Calculations on Cr2Pd9Bi (space group P4/mmm) with r²SCAN yield a N(EF) of 0.99 per eV per atom.
With r²SCAN, we obtain for HfFeAl (space group Imma) a N(EF) of 0.53 per eV per atom.
Calculations on FeCu3Al4 (space group P4/mmm) with r²SCAN yield a N(EF) of 0.20 per eV per atom.
With r²SCAN, we obtain for TiV2Mn3 (space group P4/mmm) a N(EF) of 0.52 per eV per atom.
Calculations on HfNi12Zn3 (space group P4/mmm) with r²SCAN yield a N(EF) of 0.63 per eV per atom.
Calculations on La3RhIr (space group C2/m) with r²SCAN yield a N(EF) of 0.62 per eV per atom.
Calculations on MgMn2AuN (space group P4/mmm) with r²SCAN yield a N(EF) of 0.35 per eV per atom.
With r²SCAN, we obtain for Nb3WCr8 (space group P3m1) a N(EF) of 0.95 per eV per atom.
With r²SCAN, we obtain for TiMnGa5 (space group P4/mmm) a N(EF) of 0.39 per eV per atom.
With r²SCAN+rVV10, we obtain for CaBi4 (space group C2/c) a N(EF) of 0.39 per eV per atom.
With r²SCAN, we obtain for CoIrZnAl (space group F-43m) a N(EF) of 0.23 per eV per atom.
With r²SCAN, we obtain for La8IrPd2 (space group C2/m) a N(EF) of 0.90 per eV per atom.
With r²SCAN, we obtain for ScFe5Ga7 (space group Imm2) a N(EF) of 0.41 per eV per atom.
With r²SCAN, we obtain for LiNb2O4 (space group Pnnm) a N(EF) of 0.46 per eV per atom.
Calculations on BaInGa (space group P4/nmm) with r²SCAN yield a N(EF) of 0.15 per eV per atom.
With r²SCAN+rVV10, we obtain for Ba2ScHfS6 (space group Fm-3m) a N(EF) of 0.39 per eV per atom.
With r²SCAN+rVV10, we obtain for YHgTc2O8 (space group P-3m1) a N(EF) of 0.38 per eV per atom.
Calculations on Nb3RuB7 (space group Cmcm) with r²SCAN yield a N(EF) of 0.24 per eV per atom.
Calculations on Sc5Cr2C7 (space group Cmmm) with r²SCAN yield a N(EF) of 0.21 per eV per atom.
Calculations on ZrRh2Pt8 (space group C2/m) with r²SCAN yield a N(EF) of 1.03 per eV per atom.
With r²SCAN, we obtain for Mn3Co5 (space group Cmmm) a N(EF) of 0.41 per eV per atom.
Calculations on La2Co2AlC (space group Immm) with r²SCAN yield a N(EF) of 0.56 per eV per atom.
With r²SCAN, we obtain for La2PdPt3Ga4 (space group P-4m2) a N(EF) of 0.62 per eV per atom.
Calculations on La8IrSn2 (space group C2/m) with r²SCAN yield a N(EF) of 1.03 per eV per atom.
With r²SCAN, we obtain for Ta6RhIr (space group Pm-3) a N(EF) of 0.33 per eV per atom.
With r²SCAN+U, we obtain for CuMg14FeO16 (space group P4/mmm) a N(EF) of 0.085 per eV per atom.
Calculations on La2Co (space group C2/m) with r²SCAN yield a N(EF) of 0.65 per eV per atom.
Calculations on ScZnGa2 (space group Cmcm) with r²SCAN yield a N(EF) of 0.41 per eV per atom.
With r²SCAN+rVV10, we obtain for Ca4ScTe5 (space group I4/mmm) a N(EF) of 0.26 per eV per atom.
With r²SCAN, we obtain for SrCu2Sb2 (space group C2/m) a N(EF) of 0.15 per eV per atom.
With r²SCAN+rVV10, we obtain for Sn3GeTe4 (space group P4/mmm) a N(EF) of 0.008 per eV per atom.
With r²SCAN, we obtain for EuZn2 (space group Imma) a N(EF) of 0.72 per eV per atom.